r²SCAN run on amorphous ternary oxide containing indium and zinc in a mole ratio of 2 to 1, O atom (bonded to 3 In and 1 Zn; 3.03 Å from the defect) (the lower in shift of 2 such) at interstitial H (charge -1; as H on metal; nearest metals Zn at 1.7 Å, In at 1.8 Å, Zn at 3.0 Å, In at 3.2 Å and In at 3.3 Å) (remark: not checked against measurements; a learned potential made the glass; usually not the lowest form at this charge; without the cell's charged background, about 0.2 eV higher per unit of positive charge; with the core hole its sign may differ) finished: O 1s BE shift (initial state only) vs. mean O BE of the defect-free film = -0.34 eV, change in the atom's initial-state O 1s binding energy on introducing the defect = -0.13 eV
r²SCAN-D4/SMD//B3LYP-D4 run on the aqueous reaction H2O2 + GeH2(SiH3)2 → H2O + GeH2(SiH3)(OSiH3), undissociated molecules at 1 mol/L in pure water, no explicit solvent (remark: checked against only a few measurements) finished: free-energy change ΔG from reactants to products at 25 °C = -407.7 kJ mol⁻¹
HSE06+rVV10 on r²SCAN+rVV10 geometries run on single-atom Ga on a suspended graphene monolayer with a 21.8° misorientation tilt grain boundary built from pentagons and heptagons (remark: not checked against measurements) finished: out-of-plane migration barrier through the layer from the landing site = 7.58 eV
LDA run on Pca2₁ ZrO2 with 12.5% B on cation sites, compensated by vacancies on 3.12% of O sites, stress-free, one quasi-random Zr28B4O62 cell (remark: not checked against measurements; the polar phase is strongly distorted) finished: average high-frequency dielectric constant ε_∞ = 5.08
r²SCAN run on wurtzite Al0.75Sc0.25N with 4.17% In on the cation sublattice, stress-free, one quasi-random Al34Sc12In2N48 cell, single domain (remark: not checked against measurements) finished: stiffness matrix element C11 = 322 GPa, stiffness matrix element C12 = 142 GPa, stiffness matrix element C13 = 125 GPa, stiffness matrix element C33 = 255 GPa, stiffness matrix element C44 = 101 GPa
rev-vdW-DF2 run on AlCl2F adsorbed on the (110) facet of Al3Ta with Al as the terminating layer finished: change in zero-point energy upon adsorption = 0.01 eV, q_ads (Bader) = -0.97 e, work function change upon adsorption at one adsorbate per 1.4 nm² = 0.50 eV, highest unscaled harmonic adsorbate frequency ω_max = 473 1/cm
harmonic transition-state theory on rev-vdW-DF2 run on CH2C(CH2)NC(a) → CH2CCH2(a) + CN(a), NiSi(111), Ni/Si termination (remark: this method missed its lab check on barriers) finished: log10(k_1/s⁻¹), forward step, T = 200 °C = 5.0, log10(k_1/s⁻¹), forward step, T = 300 °C = 6.5, log10(k_1/s⁻¹), forward step, T = 400 °C = 7.6, log10 of the reverse reaction rate per site in s⁻¹ at unit coverages and 300 °C = 2.4
HSE06 run on a-Al2O3/bixbyite In2O3(001), O atom (bonded to 2 Al at 1.80 to 1.93 Å and 1 In at 2.20 Å; 0.2 Å into the amorphous Al2O3 from the interface) in a stack (remark: one small model of the interface) finished: ground-state intrinsic atomic orbital charge q_IAO of O = -0.89 e
r²SCAN run on amorphous InGaZnO4, Ga atom (bonded to 4 O; 3.30 Å from the defect) at an O vacancy (charge +2; the missing O was bonded to 2 In and 1 Ga; nearest metals Ga at 2.1 Å, In at 2.5 Å, In at 2.5 Å, Ga at 2.6 Å and Ga at 3.3 Å) (remark: not checked against measurements; a learned potential made the glass; without the cell's charged background, about 0.2 eV higher per unit of positive charge; with the core hole its sign may differ) finished: Ga 1s BE shift (initial state only) vs. mean Ga BE of the defect-free film = 0.16 eV, change in the atom's initial-state Ga 1s binding energy on introducing the defect = 0.08 eV
ωB97M-V//ωB97X-D3(BJ) run on gas-phase dissociation LaCl2(NMe2) → LaCl(NMe2) + Cl (remark: not checked against measurements) finished: BDE at 0 K = 5.45 eV
r²SCAN+rVV10 run on HNEtMe adsorbed on Ru(0001), with a full layer of H in fcc hollows, coverage 0.99 per nm², intact finished: surface distortion energy = 0.14 eV, E_def(adsorbate) = 0.07 eV, interaction energy between the deformed adsorbate and the deformed surface = -0.86 eV, dispersion component of the adsorption energy from the nonlocal correlation functional = -0.40 eV
ωB97M-V//ωB97X-D3(BJ) run on gaseous RuI2, name: ruthenium diiodide finished: Ru 4d AO contribution to the ionized MO (vertical ionization) = 100 %, RMS radius of the vertically ionized orbital = 1.0 Å
optB86b-vdW on r²SCAN geometries run on WC in P-6m2, Mn replacing W, rich limits set by the pure elements or spontaneous vacancies, ignoring other compounds (remark: not checked against measurements) finished: dissolution energy of Mn from bulk Mn (W-rich) = 1.09 eV, dissolution energy of Mn from bulk Mn (C-rich) = 0.60 eV
transition-state theory on CCSD(T)//PBE0-D3(BJ) with Lindemann falloff run on gas-phase reaction SiH3OCH(CH2N(CH3)2)(CH3) → CH3N(CH3)CH2C(CH3)O + SiH4 (remark: the same calculation in ωB97M-V missed its lab check on main-group rates) finished: log10 of the pressure-dependent rate constant in s⁻¹ at 300 °C and 100 Pa of N2 = -11.1
r²SCAN on HSE06 geometries run on alpha-Al2O3 in R-3c, Ge replacing Al adjacent to an O vacancy defect, charge -2, spin 1/2, about C1 symmetry, nucleus: Al with 5 O at 1.84 to 2.03 Å, 2.68 Å from the atom with the most spin finished: ²⁷Al quadrupolar coupling constant = -4.47 MHz, spin-up minus spin-down electron count in the atom's Voronoi cell = 0.058 electrons
r²SCAN run on one N atom replacing one O atom in amorphous In-Ga-Zn oxide (In:Ga:Zn atomic ratio 10:1:1), at an O site originally bonded to In at 2.08 Å, Zn at 2.09 Å, In at 2.11 Å, In at 2.52 Å (remark: a learned potential made the glass; not checked against measurements, and a related check on crystals missed; one site in one model; may include the glass's own relaxation) finished: (-/+) defect level above the top of the valence band = 0.68 eV
harmonic transition-state theory on optB88-vdW//rev-vdW-DF2 run on cyclo[CCCH2CHCCCH2CH]* → CCH2CHCCCH2CHC* on Ir(111) (remark: the same calculation in rev-vdW-DF2 missed its lab check on barriers) finished: log10(k_1/s⁻¹), forward step, T = 200 °C = 0.0, log10(k_1/s⁻¹), forward step, T = 300 °C = 2.4, log10(k_1/s⁻¹), forward step, T = 400 °C = 4.0, log10(k_rev/s⁻¹) at 300 °C = -3.2
LAK run on Al_W in W(110)/a-SiO2/W(110) (O excess of 1.8 nm⁻²), in the electrode's outer plane at interface 1, at a site bonded to 2 O + 8 W, 8.8×10¹³ per cm² (remark: one site in one model; unstable Bader basins) finished: Q_Bader(Al) = 1.67 e
r²SCAN+rVV10 run on wurtzite GaN with 33.3% Y on the cation sublattice, (0001) film at -3% biaxial strain, one quasi-random Ga32Y16N48 cell, uniform polarization reversal through the layered hexagonal structure finished: transition-state cell volume normalized per cation site = 27.01 Å^3, c/a ratio at the transition state = 1.743, calculated band-gap energy (at the transition state) = 1.7 eV
PBEsol run on wurtzite ZnO with 41.7% Mg on the cation sublattice, stress-free, one quasi-random Zn28Mg20O48 cell, single domain (remark: the same calculation in r2SCAN+rVV10 missed its lab check) finished: piezoelectric charge coefficient (d33) = 15.9 pm/V, piezoelectric charge coefficient (d31) = -7.2 pm/V, piezoelectric charge coefficient (d15) = -11.0 pm/V, effective thin-film piezoelectric constant d33,f, clamped in plane, along c = 7.85 pm/V
r²SCAN+rVV10//rev-vdW-DF2 run on surface reaction CH4_ads → CH3_ads + H_ads on RhAl(110), Al/Rh termination (remark: the same calculation in rev-vdW-DF2 missed its lab check) finished: activation energy (E_a) relative to the adsorbed reactant state = 0.77 eV, E_a,app (from the gas-phase reactant) = 0.62 eV
PBEsol run on LuRhIn in Pnma, r2SCAN structure, axes b < a < c finished: ρλ along the a axis at constant λ = 17.8 ×10⁻¹⁶ Ω m², ρλ along the b axis at constant λ = 11.3 ×10⁻¹⁶ Ω m², (ρ₀λ)_c, constant mean free path = 37.7 ×10⁻¹⁶ Ω m², resistivity times electron mean free path (same λ for all states, from the directional mean of the conductivity) = 17.5 ×10⁻¹⁶ Ω m²
rev-vdW-DF2 run on SiCl2 adsorbed on the Rh (111) facet finished: minimum adsorbate–surface Cl–Rh distance = 2.51 Å, minimum adsorbate–surface Si–Rh distance = 2.28 Å, largest Cl-Si bond length inside the adsorbate = 2.19 Å
r²SCAN+rVV10 run on clean RuAl(110), C atom (in C4F3; bonded to F and 2 C, and to Ru of the surface) of reacted hexafluorobutadiene (split into 3 × F (on Al and Ru) and C4F3 (on Al and Ru)), coverage 1.00 per nm² (remark: other products may be lower) finished: C–F bond length = 1.34 Å, minimum bond distance r_min(C–C) = 1.40 Å, longest C–C bond length = 1.43 Å, bond length between adsorbate C and surface Ru = 2.16 Å, vertical distance above the highest heavy atom of the adsorbate-free surface = 2.2 Å